First-principles data

## La6AuAg2 (space group P-3m1)
GGA-PBEsol results
density of states within about 0.2 eV of the Fermi energy: 1.011 states/eV per atom

## MgCu4P2 (space group P42/mnm), (001)-oriented surface, 5.6-Å-thick slab
GGA-PBEsol results
density of states within about 0.2 eV of the Fermi energy: 0.291 states/eV per atom

## Mo3GeSi5 (space group Imm2)
MVS results
density of states within about 0.2 eV of the Fermi energy: 0.075 states/eV per atom

## Sc3Pt2Ga3 (space group P-62m)
GGA-PBEsol results
density of states within about 0.2 eV of the Fermi energy: 0.570 states/eV per atom
G_H: 44.19 GPa
E_Hill: 116.7 GPa
second-order elastic constant C11: 159.5 GPa
second-order elastic constant C12: 93.43 GPa
second-order elastic constant C13: 86.70 GPa

## ScAuIn (space group P63/mmc)
SOGGA results
density of states within about 0.2 eV of the Fermi energy: 0.496 states/eV per atom

## CrRu2 (space group P63/mmc)
MVS results
density of states within about 0.2 eV of the Fermi energy: 0.763 states/eV per atom

## Ti3Ru2 (space group P4/mmm), (110)-oriented surface, 6.5-Å-thick slab
HSE12 results
density of states within about 0.2 eV of the Fermi energy: 0.441 states/eV per atom

## ScZr2Zn6 (space group P6/mmm), (10-10)-oriented surface, 12.8-Å-thick slab
GGA-PBEsol results
density of states within about 0.2 eV of the Fermi energy: 0.983 states/eV per atom

## WAs2 (space group C2/m)
HSE results
density of states within about 0.2 eV of the Fermi energy: 0.266 states/eV per atom

## CaHgSn (space group P63mc), (10-10)-oriented surface, 12.5-Å-thick slab
r2SCAN+SOC results
density of states within about 0.2 eV of the Fermi energy: 0.384 states/eV per atom

## BaGdO2 (space group R-3m), (11-20) surface, 3.5 Å film
HSE results
density of states within about 0.2 eV of the Fermi energy: 0.227 states/eV per atom
spin polarization P close to the Fermi level: 62.27 %
largest local spin magnetic moment μ_spin: 6.950 μ_B

## Zr8N2O (space group C2/m), (010)-oriented surface, 3.8-Å-thick slab
GGA-PBEsol results
density of states within about 0.2 eV of the Fermi energy: 1.027 states/eV per atom

## YScIr (space group P-62m), (10-10)-oriented surface, 18.3-Å-thick slab
r2SCAN+SOC results
density of states within about 0.2 eV of the Fermi energy: 1.008 states/eV per atom

## Y3Sb2S (space group P-3m1), (10-10)-oriented surface, 7.2-Å-thick slab
HSE results
density of states within about 0.2 eV of the Fermi energy: 0.562 states/eV per atom

## omega-phase Ti, (10-11)-oriented surface, 20.5-Å-thick slab
HSE results
density of states within about 0.2 eV of the Fermi energy: 0.568 states/eV per atom

## La3Y2 (space group R-3m), (10-11)-oriented surface, 9.3-Å-thick slab
GGA-PBEsol results
density of states within about 0.2 eV of the Fermi energy: 1.745 states/eV per atom

## Hf4CN3 (space group P4/mmm)
r2SCAN+D3(BJ)+SOC results
density of states within about 0.2 eV of the Fermi energy: 0.260 states/eV per atom

## HfPd2Cu (space group I4/mmm), (100) surface, 7.9 Å film
HSE results
density of states within about 0.2 eV of the Fermi energy: 0.614 states/eV per atom

## WRuGe2 (space group Fm-3m), (110)-oriented surface, 4.3-Å-thick slab
GGA-PBEsol results
remark: doubtful
density of states within about 0.2 eV of the Fermi energy: 0.597 states/eV per atom

## In2AuCoSb2 (space group R-3m), (11-20) surface, 4.4 Å film
GGA-PBEsol results
density of states within about 0.2 eV of the Fermi energy: 0.563 states/eV per atom

## MgTi2C (space group R3m), (11-20)-oriented surface, 9.2-Å-thick slab
GGA-PBEsol results
density of states within about 0.2 eV of the Fermi energy: 0.788 states/eV per atom

## La2NiAu2 (space group C2/m), (010)-oriented surface, 4.0-Å-thick slab
HSE results
density of states within about 0.2 eV of the Fermi energy: 0.572 states/eV per atom

## TaMo3Se8 (space group Pm), two-dimensional (2D) nanosheet, layer count 1
r2SCAN+rVV10 results
density of states within about 0.2 eV of the Fermi energy: 0.372 states/eV per atom

## NbPt2 (space group Immm), (110)-oriented surface, 6.8-Å-thick slab
HSE results
density of states within about 0.2 eV of the Fermi energy: 0.433 states/eV per atom

## Mg2Pd2In3 (space group C2/m), (110)-oriented surface, 7.8-Å-thick slab
HSE results
density of states within about 0.2 eV of the Fermi energy: 0.327 states/eV per atom

## NbNi2 (space group Cmcm), (100)-oriented surface, 7.8-Å-thick slab
HSEsol results
density of states within about 0.2 eV of the Fermi energy: 0.734 states/eV per atom

## monoclinic RhBi2, (001)-oriented surface, 9.3-Å-thick slab
GGA-PBEsol results
density of states within about 0.2 eV of the Fermi energy: 0.611 states/eV per atom

## YRuSi (space group Pnma), (010)-oriented surface, 8.6-Å-thick slab
GGA-PBEsol results
density of states within about 0.2 eV of the Fermi energy: 0.712 states/eV per atom

## ordered MoP1.5As0.5 (space group Cm)
HSE results
density of states within about 0.2 eV of the Fermi energy: 0.116 states/eV per atom

## MgLaZn (space group P-62m), (10-10)-oriented surface, 19.1-Å-thick slab
v2-sregTM results
density of states within about 0.2 eV of the Fermi energy: 0.992 states/eV per atom

## Ti2Sn (space group P63/mmc), (10-10) surface, 16.3 Å film
GGA-PBEsol results
density of states within about 0.2 eV of the Fermi energy: 0.972 states/eV per atom

## Ni2AuSn2 (space group P3m1), (11-20)-oriented surface, 4.3-Å-thick slab
r²SCAN results
density of states within about 0.2 eV of the Fermi energy: 0.703 states/eV per atom